Computed values

Within transition-state theory on HSE06-D3(BJ)//r2SCAN+rVV10, the reaction W(CO)6 → W(CO)5* + CO on non-crystalline SiO2 with 4.1 surface OH groups per square nanometer (A = 1.45 nm², P = 10 Pa) (remark: r2SCAN+rVV10 missed its lab check on sticking probabilities; one patch of a glass that a learned potential made; the slab has a lower form) is found to have an activation energy for reaction out of the adsorbed state from the Arrhenius equation at 250 °C of 1.34 eV, a decadic logarithm of the rate coefficient in s⁻¹ for reaction out of the adsorbed state at 250 °C of 0.3, a log10(k_−1/s⁻¹) for the reverse step at 250 °C of 8.9 and a log10 γ (γ = reaction probability per collision) at 250 °C of -9.6.